DFT results

zinc blende Al0.75Sc0.25N with Zn on 4.17% of the cation sites and Si on 4.17% of the cation sites, stress-free, one quasi-random Al32Sc12Si2Zn2N48 cell | PBEsol (remark: the same calculation in HSE06 missed its lab check) | computed energy band gap (counting any defect levels): 2.21 eV
polar Pca2₁ phase of ZrO2 with 3.12 cat.% V and N on 1.56% of anion sites, σ = 0, single SQS configuration, Zr31VO63N | r2SCAN (remark: not checked against measurements) | computed energy band gap (counting any defect levels): 2.47 eV
antipolar orthorhombic (Pbca) HfO2 with Y on 12.5% of the cation sites and compensating vacancies on 3.12% of the O sites, with the dopants clustered on neighbouring sites, no applied stress or strain, modeled with a Hf28Y4O62 cell | HSE06 on r2SCAN+rVV10 geometries (remark: not checked against measurements) | computed energy band gap (counting any defect levels): 5.69 eV
Hf0.75Zr0.25O2:Sc (Pca2₁, 6.25% cation-site substitution, 1.56% of O sites vacant for charge balance), unstressed, one Hf23Zr7Sc2O63 SQS, +P to −P along the lowest unconstrained path located, 32 f.u. switched | HSE06 on r2SCAN+rVV10 geometries | computed energy band gap (at the transition state): 5.11 eV
Zn-doped BaZrO3 perovskite (1 Zn replacing Ba per 8 f.u.), fully relaxed, space group P1 | DD-PBE0 on r2SCAN+rVV10 geometries (remark: not checked against measurements) | computed energy band gap: 5.24 eV
monoclinic ZrO2 of space group P21/c doped with La (6.25% of cation sites) and Sc (6.25% of cation sites), compensated by vacancies on 3.12% of O sites, σ = 0, single SQS configuration, Zr28La2Sc2O62 | LDA (remark: not checked against measurements) | computed energy band gap (counting any defect levels): 3.68 eV
Sr-doped m-Hf0.25Zr0.75O2 (P21/c), 6.25 cat% Sr, with 3.12% compensating O vacancies, σ = 0, single SQS configuration, Zr23Hf7Sr2O62 | HSE06 on r2SCAN+rVV10 geometries (remark: not checked against measurements) | computed energy band gap (counting any defect levels): 5.18 eV
Hf0.5Zr0.5O2:Sr (Pca2₁, 3.12% cation-site substitution, 1.56% of O sites vacant for charge balance), epitaxial constraint: polar phase (111), biaxial strain -3%, orientation of lowest energy for this phase, 1 SQS, Zr16Hf15SrO63 | PBEsol (remark: not checked against measurements) | computed energy band gap (counting any defect levels): 3.60 eV
wurtzite-type AlN with zinc substituted on 8.33% and titanium on 8.33% of the cation sites, film orientation (0001), biaxial strain +2%, one Al40Zn4Ti4N48 SQS, switching path: uniform, via layered hexagonal | HSE06 on r2SCAN+rVV10 geometries | computed energy band gap (at the transition state): 2.35 eV
antipolar Pbca Hf0.5Zr0.5O2 co-doped with 6.25% Al and 3.12% Ti on the cation sublattice and charge-compensated by 1.56% vacancies on the O sublattice, σ = 0, single SQS configuration, Zr15Hf14Al2TiO63 | HSE06 on r2SCAN+rVV10 geometries (remark: not checked against measurements) | computed energy band gap (counting any defect levels): 4.67 eV
wurtzite-type AlN with calcium substituted on 8.33% and titanium on 8.33% of the cation sites, film orientation (0001), biaxial strain -3%, one Al40Ca4Ti4N48 SQS, switching path: uniform, via layered hexagonal | HSE06 on r2SCAN+rVV10 geometries | computed energy band gap (at the transition state): 2.49 eV
polar orthorhombic (Pca21) HfO2 with Mg on 3.12% of the cation sites and Ta on 6.25% of the cation sites, stress-free, one quasi-random Hf29Ta2MgO64 cell | HSE06 on r2SCAN+rVV10 geometries (remark: not checked against measurements) | computed energy band gap (counting any defect levels): 5.33 eV
antipolar o-HfO2 (Pbca) with uncompensated V_O on 3.12% of O sites, Hf32O62 supercell in its lowest-energy orientation, clamped to the +2% biaxially strained (111) plane of the polar phase | PBEsol (remark: not checked against measurements) | computed energy band gap (counting any defect levels): 1.23 eV
ZrO2:Sc (Pca2₁, 12.5% cation-site substitution, 3.12% of O sites vacant for charge balance), (111) thin film, in-plane biaxial strain 0%, one Zr28Sc4O62 quasirandom supercell, homogeneous ferroelectric switching along the polar/spacer layer-exchange path | HSE06 on r2SCAN+rVV10 geometries (remark: the polar phase is strongly distorted) | computed energy band gap (at the transition state): 5.25 eV
ZrO2 in the polar orthorhombic Pca2_1 structure with Mg replacing 3.12% of the cations and O vacancies on 1.56% (compensating) and 3.12% (uncompensated) of the O sites, zero stress, single Zr31MgO61 SQS, homogeneous polarization switching via Pbcm, O ions crossing the cation planes | HSE06 on r2SCAN+rVV10 geometries | computed energy band gap (at the transition state): 1.80 eV
a bilayer of GaSe-type GaInTe2 (Te-Ga-In-Te from the bottom) on GaSe-type GaInTe2 (Te-In-Ga-Te from the bottom) in AbbA BaaB stacking, sites lettered from the bottom, anions in capitals | rev-vdW-DF2 (remark: not checked against measurements) | computed energy band gap: 0.75 eV
tetragonal P42/nmc Hf0.5Zr0.5O2 with Ga and V substituting 9.38% and 9.38% of the cations, respectively, σ = 0, single SQS configuration, Hf13Zr13Ga3V3O64 | HSE06 on r2SCAN+rVV10 geometries (remark: not checked against measurements; the tetragonal cell is distorted, and is tetragonal only on average) | computed energy band gap (counting any defect levels): 3.71 eV
rock salt ZnO with S on 8.33% of the anion sites, stress-free, Zn48O44S4 cell | PBEsol (remark: the same calculation in HSE06 missed its lab check) | computed energy band gap (counting any defect levels): 0.66 eV
HfO2:(Ca,Nb) in the polar Pca2₁ phase, on 6.25% and 12.5% of cation sites respectively, unstressed, one Hf26Nb4Ca2O64 SQS, +P to −P along the lowest unconstrained path located, 32 f.u. switched | HSE06 on r2SCAN+rVV10 geometries | computed energy band gap (at the transition state): 4.42 eV
polar orthorhombic (Pca21) Hf0.5Zr0.5O2 with N on 3.12% of the anion sites and compensating vacancies on 1.56% of the O sites, (111) film, ε_xx = ε_yy = +2%, single SQS cell (Hf16Zr16O61N2) | LDA (remark: not checked against measurements) | computed energy band gap (counting any defect levels): 3.27 eV
parallel (P) GaSe-type AlS on PtS2, stacked AbC AbbA from bottom to top, site order bottom to top, uppercase = anion, coherently strained layers | HSE06 on r2SCAN+rVV10 geometries (remark: not checked against measurements) | computed energy band gap: 2.29 eV
Hf0.5Zr0.5O2:Ba,W (6.25 and 6.25 cat%, respectively) in the monoclinic P21/c phase, σ = 0, single SQS configuration, Hf14Zr14Ba2W2O64 | LDA (remark: not checked against measurements) | computed energy band gap (counting any defect levels): 2.29 eV
layered hexagonal (held flat) AlN with Mg on 18.8% of the cation sites and compensating vacancies on 6.25% of the N sites, stress-free, one quasi-random Al39Mg9N45 cell | LDA (remark: the same calculation in HSE06 missed its lab check) | computed energy band gap (counting any defect levels): 0.57 eV
Mg-Ti co-doped h-BN-like GaN (16.7% Mg, 16.7% Ti of cation sites), constrained to be planar, epitaxially strained to the (0001) plane of the wurtzite phase at 0% biaxial strain, single Ga32Mg8Ti8N48 SQS | HSE06 on r2SCAN+rVV10 geometries (remark: this method missed its lab check) | computed energy band gap (counting any defect levels): 2.19 eV